DFT results

We ran r2SCAN+rVV10 on PtTe (space group P-3m1) and found that its density is 10.40 g/cm³, its cohesive energy is 4.61 eV/atom and its states at Fermi level is 0.506 per eV per atom. We ran r²SCAN on SrO2 (space group I4/mmm) and found that its density is 4.76 g/cm³ and its cohesive energy is 4.58 eV/atom. Experiment gives it a density of 4.78 g/cm³. When Pt2AgH (space group P-3m1) is calculated with r2SCAN+rVV10, the density is 16.73 g/cm³, the cohesive energy is 4.36 eV/atom and the states at Fermi level is 0.356 per eV per atom. When NaLiAu (space group Fmmm) is calculated with r²SCAN, the density is 5.86 g/cm³, the energy above competing phases is 36 meV/atom, the cohesive energy is 2.37 eV/atom and the states at Fermi level is 0.29 per eV per atom. When stannite-type Cu2HgGeS4 is calculated with r2SCAN+rVV10, the density is 5.59 g/cm³, the energy above competing phases is -1 meV/atom and the cohesive energy is 3.55 eV/atom. As measured, Cu2HgGeS4 (I-42m) has a density of 5.53 g/cm³ (stannite, 300 K, X-ray). When BiAsO4 (space group I41/a) is calculated with r²SCAN, the density is 7.61 g/cm³, the energy above competing phases is -136 meV/atom and the cohesive energy is 4.18 eV/atom. In experiments on it, the density is 7.64 g/cm³ (tetrarooseveltite, scheelite type, from X-ray cell). We ran r²SCAN on Li2BiInS4 (space group C2/c) and found that its density is 4.76 g/cm³ and its cohesive energy is 3.41 eV/atom. We ran r2SCAN+rVV10 on Cs2PtI4 (space group P42/mnm) and found that its density is 4.75 g/cm³, its energy above competing phases is 74 meV/atom and its cohesive energy is 2.99 eV/atom.